First-principles data

ZnIrRhZr (F-43m, #216) by r2SCAN => DOS(EF) (with SOC) 0.12 per eV per atom, atomization energy per atom with SOC 5.46 eV per atom
V3RhTe8 (C2/m, #12) by r2SCAN+rVV10 => DOS(EF) (with SOC) 0.38 per eV per atom
SnIr2Mg2 (Immm, #71) by r2SCAN => DOS(EF) (with SOC) 0.45 per eV per atom
SnMn5 (Cmmm, #65) by r2SCAN => DOS(EF) (with SOC) 0.48 per eV per atom
Ir2V3Ti3 (Pmm2, #25) by r2SCAN => DOS(EF) (with SOC) 0.71 per eV per atom, atomization energy per atom with SOC 5.66 eV per atom
La14MgBi (P4/mmm) by r2SCAN => DOS(EF) (with SOC) 0.97 per eV per atom
Ta2NbRh9 (P4/mmm) by r2SCAN => DOS(EF) (with SOC) 0.48 per eV per atom, atomization energy per atom with SOC 6.35 eV per atom
Sn2Pd3Na2 (R-3m, #166) by r2SCAN => DOS(EF) (with SOC) 0.33 per eV per atom
Pu2US6 (Immm, #71) by r2SCAN => DOS(EF) (with SOC) 0.57 per eV per atom
AlBe3Ta2 (P6_3/mmc, #194) by r2SCAN => DOS(EF) (with SOC) 0.55 per eV per atom, atomization energy per atom with SOC 5.32 eV per atom
Zr2TaZn (Pmmm) by r2SCAN => DOS(EF) (with SOC) 0.85 per eV per atom, atomization energy per atom with SOC 5.12 eV per atom
Mg6Rh5Au (Cmmm) by r2SCAN => DOS(EF) (with SOC) 0.40 per eV per atom
Zr3SbSe8 (R-3m, #166) by r2SCAN+rVV10 => DOS(EF) (with SOC) 0.20 per eV per atom
K2LaPaSe4 (P2/m) by r2SCAN+rVV10 => DOS(EF) (with SOC) 0.49 per eV per atom
CuLa6Te5 (C2/m, #12) by r2SCAN+rVV10 => DOS(EF) (with SOC) 0.58 per eV per atom
Sn4BiSe7 (Cm, #8) by r2SCAN+rVV10 => DOS(EF) (with SOC) 0.38 per eV per atom
Au2Mg9Ca (I4_1/amd, #141) by r2SCAN => DOS(EF) (with SOC) 0.44 per eV per atom
Pt3Ni3Zr2 (Pmmm, #47) by r2SCAN => DOS(EF) (with SOC) 0.21 per eV per atom, atomization energy per atom with SOC 5.81 eV per atom
IrCrNbTi (F-43m, #216) by r2SCAN => DOS(EF) (with SOC) 0.25 per eV per atom, atomization energy per atom with SOC 5.65 eV per atom
ZnCuIrMg (F-43m, #216) by r2SCAN => DOS(EF) (with SOC) 0.34 per eV per atom, atomization energy per atom with SOC 3.57 eV per atom
GaPtMg2Ba (P4/mmm, #123) by r2SCAN => DOS(EF) (with SOC) 0.28 per eV per atom
Zn3AuMg2 (Fmmm, #69) by r2SCAN => DOS(EF) (with SOC) 0.24 per eV per atom
Ga3AuSr4 (Pmm2, #25) by r2SCAN => DOS(EF) (with SOC) 0.77 per eV per atom
AuCoGe2 (R-3m, #166) by r2SCAN => DOS(EF) (with SOC) 0.39 per eV per atom